| crystal | symmetry | system | functional | remark | lattice thermal conductivity at 300 K (with only the defect's mass change) [W/(m K)] |
|---|---|---|---|---|---|
| zinc-blende InP | F-43m | S on P's site, charge +1, no free-carrier scattering, 1e20 defects/cm³ | HSE06 (partly with r2SCAN force constants) + T-matrix and Boltzmann transport | the same calculation in r2SCAN missed its lab check on dopants that give free carriers | 71.7 |
| 3C-silicon carbide | F-43m | Ta-on-Si substitution, charge +1, no free-carrier scattering, 1e20 defects/cm³ | HSE06 (partly with r2SCAN force constants) + T-matrix and Boltzmann transport | the same calculation in r2SCAN missed its lab check on dopants that give free carriers; from a small supercell, whose images affect the defect strongly | 182 |